PET-OMat-S (machine-learned potential) run on HgAlPSe in R3m, rhombohedral finished: incompressibility = 60 GPa
HSE06 run on Pt2AgIn in P4/mmm, tetragonal finished: incompressibility = 169 GPa